Calculated properties

Compound & Symmetry & Case & Functional & Remark & Anisotropic part (A∥ − A$_{iso}$)/2 of the ⁶³Cu hyperfine interaction [MHz] \\
\hline
monoclinic HfO$_2$ & No. 14 & Cu$_\text{i}$-Sr$_\text{Hf}$ associate, charge 0, spin 1/2, about C1 symmetry, nucleus: Cu with 4 O at 1.90 to 1.93 Å and 2 Hf at 2.55 Å, part of the defect and with the most spin & DFT-HSE06 & transition-metal guests' couplings missed their lab check; the orbital term is left out, and may be large & -255 \\